Zn7S2Te5 in No. 160 by DFT-PBEsol -> shear modulus (Hill average) 25.47 GPa, Young's modulus (Hill average) 66.20 GPa, elastic constant C11 93.33 GPa, elastic constant C12 36.98 GPa
AgPdY2 in No. 225 by PET-OMAD-S (machine-learned potential) -> shear modulus (Hill average) 29.70 GPa, Young's modulus (Hill average) 79.63 GPa, elastic constant C11 117.1 GPa, elastic constant C12 66.24 GPa, elastic constant C44 32.94 GPa, Poisson's ratio (Hill average) 0.341
ZnHgGe2P2As2 in P1 by MACE-MPA-0 (machine-learned potential) -> shear modulus (Hill average) 25.07 GPa, Young's modulus (Hill average) 66.73 GPa, highest zone-centre vibration of the computed cell 328.6 cm⁻¹, energy of mixing from ZnGePAs and HgGePAs in the Cc structure 1.854 meV/atom, Poisson's ratio (Hill average) 0.331, longitudinal speed of sound in a polycrystal 4.212 km/s
MgScRhZn in F-43m by MACE-MPA-0 (machine-learned potential) -> shear modulus (Hill average) 30.28 GPa, Young's modulus (Hill average) 81.11 GPa, elastic constant C11 104.5 GPa, elastic constant C12 73.99 GPa, elastic constant C44 47.73 GPa, Poisson's ratio (Hill average) 0.339
WTa2Ge3Si3 in No. 5 by PET-MAD-S 1.6 (machine-learned potential) -> shear modulus (Hill average) 132.9 GPa, Young's modulus (Hill average) 312.9 GPa, Poisson's ratio (Hill average) 0.178, longitudinal speed of sound in a polycrystal 5.645 km/s, transverse speed of sound in a polycrystal 3.534 km/s, elastic Debye temperature 473.0 K
Ga3In3STe5 in No. 8 by PET-OMat-S+D3(BJ) (machine-learned potential) -> shear modulus (Hill average) 13.26 GPa, Young's modulus (Hill average) 33.25 GPa, Poisson's ratio (Hill average) 0.254
CsPo in No. 194 by DFT-PBEsol -> shear modulus (Hill average) 7.51 GPa, Young's modulus (Hill average) 19.41 GPa, elastic constant C11 22.78 GPa, elastic constant C12 14.12 GPa, elastic constant C13 2.56 GPa, elastic constant C33 60.31 GPa
Pd7SnGe2 in I4/mmm by PET-MAD-S 1.6 (machine-learned potential) -> shear modulus (Hill average) 50.98 GPa, Young's modulus (Hill average) 136.6 GPa, elastic constant C11 201.1 GPa, elastic constant C12 116.1 GPa, elastic constant C13 112.9 GPa, elastic constant C33 190.7 GPa
Sr2ZnAsBi in No. 36 by PET-OMat-S+D3(BJ) (machine-learned potential) -> shear modulus (Hill average) 25.66 GPa, Young's modulus (Hill average) 62.36 GPa, Poisson's ratio (Hill average) 0.215, longitudinal speed of sound in a polycrystal 3.496 km/s, transverse speed of sound in a polycrystal 2.107 km/s, elastic Debye temperature 222.9 K
Ga5BN6 in No. 189 by rev-vdW-DF2 -> shear modulus (Hill average) 47.49 GPa, Young's modulus (Hill average) 122.0 GPa, Poisson's ratio (Hill average) 0.285
PtNi6 in R-3 by PET-OMat-S (machine-learned potential) -> shear modulus (Hill average) 85.82 GPa, Young's modulus (Hill average) 226.2 GPa, elastic constant C11 344.1 GPa, elastic constant C12 150.3 GPa, elastic constant C13 127.6 GPa, elastic constant C33 366.2 GPa
MnFe4 in I4/mmm by PET-OMat-S (machine-learned potential) -> shear modulus (Hill average) 81.60 GPa, Young's modulus (Hill average) 210.2 GPa, elastic constant C11 232.1 GPa, elastic constant C12 131.7 GPa, elastic constant C13 131.2 GPa, elastic constant C33 235.2 GPa